Simulation summary

At the r2SCAN on r2SCAN+rVV10 geometries level, an Al atom (bonded to 2 C and Cl, and to Si of the surface) of intact adsorbed AlMe2Cl on bare Si(100), with buckled dimers (p(2×2)) (coverage 0.85 per nm²) (remark: partly dissociated, with a bond stretched by over 18%; at best metastable, as a reacted form is lower) shows a Q_Bader of Al (ground state) of 2.19 e, an Al Bader charge (core-hole state, incl. hole charge) of 1.69 e and a number of electrons gained by the adsorbate on core-hole formation from Bader analysis, which overestimates the charge transfer of 0.87.
At the B2GP-PLYP-D3(BJ)//ωB97X-D3(BJ) level, the gas-phase ion-pair formation e⁻ + HfBr(NMe2)2 → HfBr(NMe2)⁺ + NMe2⁻ + e⁻ (remark: not checked against measurements) shows an E_th (thermochemical, 0 K) of 9.94 eV.
According to DFT (r2SCAN), N at the (20-21)[1-210] symmetric tilt grain boundary of hcp Ru (A = 0.72 nm² per solute) (remark: only its sign was checked against measurements; the host has moments that may be an artifact) has a change in ideal work of separation per segregant atom, Rice-Wang thermodynamic model, segregant at its most favourable site on either fracture surface (negative if embrittling) of -1.65 eV and a change in work of separation per area, solute in the most favourable surface site on either side of the fracture of -0.37 J m-2.
According to DFT (r2SCAN), V_O near the a-SiO2/a-InGaZnO4 interface (5.5 Å into the amorphous SiO2 from interface 1, total charge 0, reaction: Si-Si + H2 → Si-H + H-Si) (remark: one path at one site in one model; may include a change elsewhere in the stack; not checked against measurements) has a forward activation energy of 2.24 eV, a reverse activation energy of 2.64 eV and a total-energy change from initial to final state of -0.40 eV.